Simulation summary

amorphous In-Ga-Zn oxide (In:Ga:Zn = 10:1:1), O atom (bonded to 3 In; 3.10 Å from the defect) at an O vacancy holding one H (charge -1; as H on metal; the missing O was bonded to 4 In; nearest metals In at 2.0 Å, In at 2.5 Å, In at 2.5 Å, Ga at 2.7 Å and In at 3.2 Å); LAK on r²SCAN geometries (remark: such values missed their lab check; a learned potential made the glass; it may ionize in a larger cell; metals trap two of the electrons, and in HSE06 such forms are almost never as stable as charge +1; includes a lasting rearrangement of the glass); C_Q (e²qQ/h) of ¹⁷O: 3.32 MHz
aqueous oxidation of the Si-B bond of SiH2(OH)-BH3⁻ (a cluster model of boron-doped silicon) by peracetic acid with HF, one-step oxidation by 1 molar preassociated etchant with 3 added explicit waters; ωB97M-V/SMD//B3LYP-D4 (remark: this method missed its lab check); ΔE_elec of the reactant complex vs. separated reactants: -38.1 kJ mol⁻¹; electronic energy of the transition state relative to the separated reactants (Si-O forms, B-O forms, Si-B breaks and O-O breaks): 44.1 kJ/mol; E_el(product complex) − E_el(separated reactants): -543.6 kJ mol⁻¹
rs-Al₀.₆₇Sc₀.₃₃N with 2.08 cation% Ca and 2.08 cation% Ti, cell and ions relaxed to zero stress, single Al₃₀Sc₁₆TiCaN₄₈ SQS cell; HSE06 on r²SCAN+rVV10 geometries (remark: the same calculation in r2SCAN+rVV10 missed its lab check); relative energy with respect to the wurtzite phase: 112.9 meV per formula unit
aqueous-phase reaction of F⁻ with SiH₂(SiH₃)-SiH₃ (Si cluster model) that breaks the Si-Si bond, associative pathway, 4 additional explicit waters, etchant concentration 1 mol/L; PBE0-D3(BJ)/SMD//B3LYP-D4 (remark: this method missed its lab check); ΔG(separated reactants → product complex) at 25 °C: -4.6 kJ mol⁻¹
outward migration of atomic oxygen at the silicon-terminated (110) surface of Mo₃Si, O coverage 4.4 nm⁻² (3 per cell), least strongly bound atom, lowest-energy site at depth 2.15–4.3 Å → lowest-energy subsurface site at depth ≤ 2.15 Å, others stay on the surface; rev-vdW-DF2 (remark: not checked against measurements; not the effective barrier, as the route passes a lower minimum that would trap the atom); energy of the saddle point relative to the starting site, without zero-point energy: 0.45 eV
bare (010) face of beta-phase Ga₂O₃, reaction GaCl3(PEt3)* + 3 H* (on O) → Ga vacancy holding 3 H + GaCl3(PEt3)(g) at a top Ga atom (originally bonded to 3 O), surface area of 1.37 nm² per cell; r²SCAN+rVV10 (remark: not checked against measurements; a state may be metastable; the surface is metastable, as it has a lower form); E_des of the etch product: 3.24 eV
AlN(101̄0) with 1 ML of NH₂ on Al and 1 ML of H on N (1 ML = one per top-layer atom of that element), Cl atom (bonded to Al) of intact adsorbed AlCl3, 1.08 nm⁻² coverage; r²SCAN ΔSCF on r²SCAN+rVV10 geometries (remark: not checked against measurements); ΔBE(Cl 2p3/2) vs. Cl bonded to Al in AlCl₃(g): -4.24 eV; initial-state contribution to the Cl 2p3/2 core-level shift relative to Cl bonded to Al in gas-phase AlCl₃: -3.15 eV; final-state term of ΔBE(Cl 2p3/2) vs. gas-phase AlCl₃ (reference Cl bonded to Al): -1.09 eV
HF-mediated Si-O bond rupture of Si(C(CH₃)₃)(OH)₂-OSiH₃ in aqueous solution, a cluster model of a low-dielectric-constant film or silane monolayer, associative pathway, 3 additional explicit waters, etchant concentration 1 mol/L; ωB97M-V/SMD//B3LYP-D4 (remark: this method missed its lab check; in ωB97M-V/SMD it lies below a neighboring minimum, so is no barrier from that side); Gibbs free energy of the second transition state (H transfer) relative to the separated reactants at 25 °C: 62.8 kJ mol⁻¹; ΔG(TS3, Si–O cleavage) vs. separated reactants at 25 °C: 54.4 kJ mol⁻¹
ZnO in the layered hexagonal phase constrained to stay flat, with S replacing 8.33% of the anions, unstrained Zn₄₈O₄₄S₄ supercell; HSE06 on r²SCAN+rVV10 geometries (remark: this method missed its lab check); calculated bandgap energy (counting any defect levels): 2.5 eV
Si(100)-p(2×2), bare, with buckled dimers, reaction Si(OEt)4 → Si(OEt)3* + OEt* (dissociative adsorption), in-plane supercell area of 1.18 nm²; r²SCAN+rVV10 (remark: this method missed its lab check on barriers); activation energy from the adsorbed state: 0.45 eV; saddle-point energy relative to the reactant asymptote: -1.23 eV; reverse activation energy: 1.50 eV; largest energy rise from any state to any later state along the reaction coordinate: 0.45 eV
amorphous In-Zn oxide (In:Zn = 2:1), O atom (bonded to 3 In and 1 Zn; 2.27 Å from the defect) at an O vacancy holding one H (charge -1; as H on metal; the missing O was bonded to 3 In and 1 Zn; nearest metals In at 1.9 Å, In at 2.1 Å, In at 2.6 Å, Zn at 2.7 Å and In at 2.9 Å); LAK on r²SCAN geometries (remark: such values missed their lab check; a learned potential made the glass; it may ionize in a larger cell; metals trap two of the electrons, and in HSE06 such forms are almost never as stable as charge +1); C_Q (e²qQ/h) of ¹⁷O: -3.80 MHz
gaseous Al(SiH3)2, name: bis(silyl)aluminium; binary-encounter-Bethe (BEB) theory on G0W0 levels//ωB97X-D3(BJ) (remark: not checked against measurements); total electron-impact ionization cross section at 8 eV: 0.121 Å²; total electron-impact ionization cross section at 10 eV: 0.763 Å²; total electron-impact ionization cross section at 12 eV: 1.66 Å²; total electron-impact ionization cross section at 15 eV: 4.18 Å²; total electron-impact ionization cross section at 20 eV: 7.91 Å²; total electron-impact ionization cross section at 30 eV: 12.1 Å²